Computed values

A neutral vacancy on the Mo sublattice (site 1 of 2) in WMo₃S₆Se₂ (P6̄m2, no. 187) (36-atom cell, from the pure elements) was studied in PET-OMat-S+D3(BJ) (machine-learned potential), where its formation energy E_f equals 6.26 eV.

Within PBEsol, a Co atom occupying an Ag lattice site in chalcopyrite AgAlS₂ (1 in 8) is found to have a ΔE_sub of 1.16 eV.

Within PBE, neutral antisite Co on the Li sublattice in HT-LiCoO₂ (under +2% of biaxial strain in the (0001) plane, 28-atom cell) is found to have a total spin magnetic moment of the cell of 2 μB and a largest atomic spin magnetic moment of 1.809 μB.

CdZnTeSe (Pmm2, no. 25) was studied in Stillinger-Weber (force field), where its average volume per atom equals 28.0 Å³ per atom.

N substituting for O in stishovite (SiO2) (P42/mnm) (12.5% N) was studied in PBE, where its total spin magnetic moment of the cell equals 1 μB.

A (100) slab of ZrLi (P4/nmm, no. 129) (4.5 Å film) was studied in PBE, where its D(E) averaged from about 0.2 eV below to about 0.2 eV above E_F equals 1.057 states/eV per atom.

Within PBEsol, a (010) slab of LiB₂C₄ (Amm2, no. 38) (11.8 Å film) is found to have an E_vac − E_F of 5.94 eV.

A slab model of the (001) surface of Sc₂InN₃ (about 10 Å thick ({110} on the underlying cubic axes), with Al for the outermost Sc) was studied in PBEsol, where its CBM depth below vacuum equals 4.82 eV.

Within HSEsol, an atomically thin sheet of Sb₂Se₃ (Pnma, no. 62) (2 layers) is found to have a CBM depth below vacuum of 4.23 eV. In the lab, Sb2Se3 (Pnma) shows an electron affinity of 4.15 eV.

Within PBEsol, ZrO2 (P42/nmc) is found to have a calculated widest DOS gap near the Fermi level E_F of 4.009 eV and a calculated energy gap between occupied and unoccupied states of 4.009 eV. Measurements on it find a band gap of 5.8 eV (tetragonal).

A sheet of RhAsI (P3m1) (3 layers) was studied in LDA, where its D(E) averaged from about 0.2 eV below to about 0.2 eV above E_F equals 0.559 states/eV per atom.

Within PBEsol, a (001) slab of NiFe (C2/m, no. 12) (17.0 Å film) is found to have an average distance from each atom to its closest neighbor of 2.401 Å, a slab thickness d between the centres of the outermost atoms of 15.65 Å and a minimum interatomic distance of 2.369 Å.

CaRuO₃ (I4/mcm, no. 140) was studied in PBEsol, where its density ρ equals 5.574 g/cm³, its average distance from each atom to its closest neighbor equals 2.026 Å, its a equals 5.463 Å, its cell parameter along the c axis equals 7.551 Å and its average distance from Ca to its 12 nearest neighbors equals 2.729 Å.

A slab model of the (001) surface of TiSi (about 10 Å thick, with Cu for the outermost Si) was studied in LDA, where its E_vac − E_F equals 4.12 eV.

Within PBE, an As atom occupying a Se lattice site in WSeTe (P6̄m2, no. 187) (1 in 8) (remark: doubtful: it includes the strain energy of another functional's geometry) is found to have a ΔE_sub of 1.31 eV.

Within PBEsol, Cd4S2SeTe (Cm) is found to have a formation energy of -0.52 eV per atom.

Within r2SCAN, the neutral N self-interstitial in In₄AlGaN₆ (Cm, no. 8) (36-atom cell, from the pure elements) (remark: doubtful: it includes the strain energy of another functional's geometry) is found to have a formation energy E_f of 2.70 eV.

As substituting for S (next to 3 Sn) in TiSnS2Te2 (P3m1) (1 in 8) was studied in PET-MAD-S 1.6 (machine-learned potential) (remark: doubtful: it includes the strain energy of another functional's geometry), where its ΔE_sub equals 1.09 eV.

Within HSE06, a (112̄0) slab of KMgNiO₆I (P312, no. 149) (10.4 Å film) is found to have a net spin moment of 0.10 Bohr magnetons per atom.

A (001) slab of alpha-MgH₂ (P4₂/mnm, no. 136) (15.0 Å film) was studied in rev-vdW-DF2, where its ionization potential equals 5.61 eV.

Within PBE+D3(BJ), an atomically thin sheet of CdBrI (P3m1, no. 156) (1 layer) is found to have a cleavage energy of 0.21 J m-2.

A neutral vacancy on the Ge sublattice in Ge₃N₄ (I4̄3d, no. 220) (28-atom cell) was studied in PBEsol, where its total spin magnetic moment of the cell equals 4.001 μB and its largest atomic spin magnetic moment equals 0.466 μB.

Within r2SCAN, V₆BiSb₃ (R3m, no. 160) is found to have an average volume per atom of 18.0 Å³ per atom.

Within MACE-MPA-0+D3(BJ) (machine-learned potential), an atomically thin sheet of MoSSe (Cm, no. 8) (2 layers) is found to have a cleavage energy of 0.56 J m-2.